r²SCAN run on Si (silicon) (space group No. 227), H on an interstitial site at the Shockley partial with a 90° angle between Burgers vector and dislocation line, Burgers vector 1/6⟨112⟩, line along ⟨110⟩, glide plane (111), core structure: glide set, with the single-period reconstruction, one defect per 15.4 Å of line finished: distance from H to its nearest atom (at the core, charge 0) = 1.49 Å, Löwdin charge of H (at the core, charge 0) = -0.08 e, Hirshfeld moment of H (at the core, charge 0) = 0.02 μB, distance of its best site from the core's centre (charge 0) = 0.2 Å, excess Voronoi volume of its best site in the clean core (charge 0) = -0.7 %